Calculations on trigonal ScInN2 in P3m1, no. 156 (biaxial ε∥ = -3%, (0001) plane) with LDA yield a strain energy Es of 18.76 meV/atom and an average in-plane stress (tensile positive) of -7.136 GPa.
With MACE-MPA-0 (machine-learned potential), we obtain for rhombohedral Al4C3 in R-3m (-0.5% biaxial strain in the (0001) plane) a strain energy Es of 0.740 meV/atom and an average in-plane stress (tensile positive) of -2.053 GPa.
Calculations on wurtzite GaN in P6_3mc, no. 186 (biaxial ε∥ = -2.25%, (0001) plane) with CHGNet 0.3.0+D3(BJ) (machine-learned potential) yield a strain energy Es of 11.49 meV/atom and an average in-plane stress (tensile positive) of -7.604 GPa.
Calculations on diamond-cubic Ge in Fd-3m (+0.75% biaxial strain in the (001) plane) with LAK yield a strain energy Es of 1.114 meV/atom and an average in-plane stress (tensile positive) of 0.939 GPa.